Calculated properties

crystal, case, functional, remark, quadrupole coupling C_Q of ²H [MHz], field-gradient asymmetry η
amorphous InGaZnO4 cooled from the melt at 3 K/ps, "H atom (neighbours Zn at 1.69 Å (which has 3 O), In at 2.00 Å (4 O); nearest O at 2.72 and 2.73 Å) at an O vacancy holding one H (charge +1; as H on metal; the missing O was bonded to 1 In, 1 Ga and 1 Zn; nearest metals In at 1.7 Å, Ga at 2.1 Å, Zn at 2.2 Å, Zn at 2.8 Å and Ga at 3.0 Å)", LAK on r2SCAN geometries, "such values missed their lab check, which had only other elements; a learned potential made the glass; the sign means little, as η is near 1", -0.037, 0.93